Computed values

Crystal; Symmetry; Case; Theory; Mean hole mass in HSE06 [mₑ]; lab value
aluminum antimonide; -; -; HSE06 with spin-orbit coupling where it matters, averaged at 300 K, over all directions; 0.38; hole mass = 0.4 m_e (zincblende, 300 K)
ZnBeS₂; I4̄2d, tetragonal; -; HSE06 with spin-orbit coupling where it matters, averaged at 300 K, over all directions; 0.83; -
Mg2ZnBeTe4; Pm; -; HSE06 with spin-orbit coupling where it matters, averaged at 300 K, over all directions; 0.63; -
copper aluminum ditelluride; Pmc2₁, orthorhombic; carriers: holes; HSE06 with spin-orbit coupling where it matters, averaged at 300 K; 0.44; -
AgGaSi3H2Br3; C2/m; carriers: holes; HSE06 with spin-orbit coupling where it matters, averaged at 300 K, over all directions; 0.57; -
zincblende aluminum phosphide; F4̄3m, cubic; -; HSE06 with spin-orbit coupling where it matters, averaged at 300 K, over all directions; 0.68; -
CdBeS₂; Pna2₁, orthorhombic; carriers: holes; HSE06 with spin-orbit coupling where it matters, averaged at 300 K, over all directions; 1.00; -
ordered Mg₀.₄Cd₀.₂Zn₀.₄S; P2₁, monoclinic; -; HSE06 with spin-orbit coupling where it matters, averaged at 300 K, over all directions; 1.59; -
CdBeTe2; I-42d; -; HSE06 with spin-orbit coupling where it matters, averaged at 300 K; 0.49; -
MgZn2BeTe4; I-42m; -; HSE06 with spin-orbit coupling where it matters, averaged at 300 K, over all directions; 0.53; -
CH₃NH₃TlGe₂Cl₅F; P1, triclinic; carriers: holes; HSE06 with spin-orbit coupling where it matters, averaged at 300 K, over all directions; 0.73; -
monoclinic Cu2GeS3; Cc; carriers: holes; HSE06 with spin-orbit coupling where it matters, averaged at 300 K, over all directions; 0.61; -
PbCd₂S₃; Pmn2₁, orthorhombic; carriers: holes; HSE06 with spin-orbit coupling where it matters, averaged at 300 K, over all directions; 1.39; -
AgZn₂AlTe₄; I4̄2m, tetragonal; -; HSE06 with spin-orbit coupling where it matters, averaged at 300 K, over all directions; 0.52; -
ZnBe₃Se₄; Cm, monoclinic; -; HSE06 with spin-orbit coupling where it matters, averaged at 300 K, over all directions; 0.50; -